(101) surface of α-cristobalite SiO2 with a single-silanol density of 4.9 nm⁻², N atom (in C10H26HfN3; bonded to H, C and Hf; accepting an H bond from O) of the adsorbed product of the step O-Hf(NEt2)3* → O-Hf(NHEt)(NEt2)2* + CH2=CH2 (earlier: Hf(NEt2)4 binds at O-H and loses NEt2 as HNEt2), coverage 0.61 per nm² | PBEsol ΔSCF on r2SCAN+rVV10 geometries (remark: not checked against measurements; the product may have lower forms) | core-level N 1s binding-energy shift (relative to N bonded to 2 C and Hf in gaseous Hf(NEt2)4) 0.54 eV